First-principles data

Calculations on a neutral arsenic monovacancy in Nb₄NiAs in No. 124 (calculated in a cell of 24 atoms) with AM05 yield a density of states within about 0.4 eV of the Fermi level of 1.040 states/eV per atom.

Calculations on magnesium at the niobium position in 1T-NbS₂ (doped with 11.1% magnesium) with optB88-vdW yield a density of states within about 0.4 eV of the Fermi level of 0.455 states/eV per atom.

With HSE06 hybrid DFT, we obtain for TiTa2VC3 in R3m a density of states within about 0.4 eV of the Fermi level of 0.427 states/eV per atom.

Calculations on Zr substituting for Ta (site 1 of 3) in Ta7Nb in I4/mmm (14.3% Zr) with DFT (PBEsol) yield a density of states within about 0.4 eV of the Fermi level of 1.396 states/eV per atom.

With r²SCAN+rVV10, we obtain for neutral antisite nickel on the copper sublattice in CoNiCuSi in No. 216 (calculated in a cell of 32 atoms) a density of states within about 0.4 eV of the Fermi level of 0.531 states/eV per atom, a spin polarisation near the Fermi level of -23.99 % and a largest spin moment on one atom of 1.237 μB.

Calculations on nickel at the iron position in NbFeB₄ in No. 191 (substitution level 1/4) with HISS yield a density of states within about 0.4 eV of the Fermi level of 0.201 states/eV per atom.

Calculations on a neutral ruthenium monovacancy in Nb₃MoRu₂ in No. 123 (calculated in a cell of 24 atoms) with r2SCAN meta-GGA yield a density of states within about 0.4 eV of the Fermi level of 0.657 states/eV per atom.

Calculations on neutral antisite zirconium on the copper sublattice in ZrNi₄Cu in No. 216 (calculated in a cell of 24 atoms) with r2SCAN meta-GGA yield a density of states within about 0.4 eV of the Fermi level of 0.642 states/eV per atom.

With r²SCAN+SOC, we obtain for ZrPtPdIn in No. 216 a density of states within about 0.4 eV of the Fermi level of 0.540 states/eV per atom.

With revTPSS, we obtain for bismuth at the germanium position in IrNiGe₂Si₂ in No. 166 (substitution level 1/8) a density of states within about 0.4 eV of the Fermi level of 0.315 states/eV per atom.

Calculations on CaFeNiSi₂ in No. 119 with r2SCAN meta-GGA yield a density of states within about 0.4 eV of the Fermi level of 0.486 states/eV per atom.

Calculations on titanium at the zirconium position in CaZrP₂ in No. 166 (substitution level 1/7) with DFT (PBEsol) yield a density of states within about 0.4 eV of the Fermi level of 0.200 states/eV per atom.

Calculations on YIr₃AlB in No. 194 with DFT-LDA yield a density of states within about 0.4 eV of the Fermi level of 0.465 states/eV per atom.

Calculations on SrPdAuAsSb in No. 129 with r2SCAN meta-GGA yield a density of states within about 0.4 eV of the Fermi level of 0.396 states/eV per atom.

With optB88-vdW, we obtain for a neutral W-on-Mo antisite (next to 8 Mo) in WMo8 in I4/mmm (27-atom cell) a density of states within about 0.4 eV of the Fermi level of 0.650 states/eV per atom.

Calculations on a neutral copper monovacancy (site 2 of 3) in NiCu₅Al₆ in No. 65 (calculated in a cell of 36 atoms) with optB86b-vdW yield a density of states within about 0.4 eV of the Fermi level of 0.237 states/eV per atom.

With SCAN, we obtain for Ti3Rh2Cu2Al in Pmm2 a density of states within about 0.4 eV of the Fermi level of 0.833 states/eV per atom.

Calculations on Ba6Zn6Ge3Sn2Si in P-62m with AM05 yield a density of states within about 0.4 eV of the Fermi level of 0.406 states/eV per atom.

With DFT (PBEsol), we obtain for neutral interstitial oxygen in ScCoBN in No. 129 (calculated in a cell of 32 atoms) a density of states within about 0.4 eV of the Fermi level of 0.335 states/eV per atom.

With LDA (VWN), we obtain for Ru₄Rh₃Ni in No. 187 a density of states within about 0.4 eV of the Fermi level of 1.170 states/eV per atom.

Calculations on Al substituting for Hf (10-fold site) in Hf3Te2 in I4/mmm (16.7% Al) with r²SCAN+D3(BJ) yield a density of states within about 0.4 eV of the Fermi level of 0.511 states/eV per atom.

Calculations on neutral antisite uranium on the iron sublattice (site 1 of 2) in UFe₈Al₄ in No. 12 (calculated in a cell of 26 atoms) with DFT (PBEsol) (remark: doubtful) yield a density of states within about 0.4 eV of the Fermi level of 1.163 states/eV per atom, a spin polarisation near the Fermi level of -27.28 %, a net spin moment of the cell of 14.42 μB and a largest spin moment on one atom of 1.940 μB.

Calculations on nickel at the iridium position (next to 12 Ir) in Ir₇Ga in No. 225 (doped with 3.57% nickel) with r2SCAN meta-GGA yield a density of states within about 0.4 eV of the Fermi level of 0.792 states/eV per atom.

With optB86b-vdW, we obtain for SrPdGe3 in I4mm a density of states within about 0.4 eV of the Fermi level of 0.336 states/eV per atom.

Calculations on MgLa₂Sn₈ in No. 123 with r2SCAN meta-GGA yield a density of states within about 0.4 eV of the Fermi level of 0.512 states/eV per atom.

With HSE06 hybrid DFT, we obtain for a neutral aluminum monovacancy (4-fold site) in BaMgAl₂Si in No. 44 (calculated in a cell of 25 atoms) a density of states within about 0.4 eV of the Fermi level of 0.274 states/eV per atom.

Calculations on NiAgCu₂Al₆ in No. 8 with HSE06 hybrid DFT yield a density of states within about 0.4 eV of the Fermi level of 0.204 states/eV per atom.

With r2SCAN meta-GGA, we obtain for Fe₃Ga₂Ge₄ in No. 63 (remark: doubtful) a density of states within about 0.4 eV of the Fermi level of 0.338 states/eV per atom, a spin polarisation near the Fermi level of 20.84 % and a largest spin moment on one atom of 1.982 μB.

With HSE06 hybrid DFT, we obtain for bismuth at the titanium position (site 1 of 3) in Ti₃NbAl₂N₂ in No. 156 (substitution level 1/12) a density of states within about 0.4 eV of the Fermi level of 0.318 states/eV per atom.

Calculations on a neutral Tl interstitial in La5Tl3 in C2/c (32-atom cell) with DFT (PBEsol) yield a density of states within about 0.4 eV of the Fermi level of 1.056 states/eV per atom.

Calculations on a neutral carbon monovacancy (next to 1 Ge and 3 Si) in Ge₅Si₅C₂ in No. 1 (calculated in a cell of 24 atoms) with HSE06 hybrid DFT yield a density of states within about 0.4 eV of the Fermi level of 0.142 states/eV per atom.

With HSE06 hybrid DFT, we obtain for neutral antisite silver on the indium sublattice in AuAg₆In₂ in No. 12 (calculated in a cell of 36 atoms) a density of states within about 0.4 eV of the Fermi level of 0.246 states/eV per atom.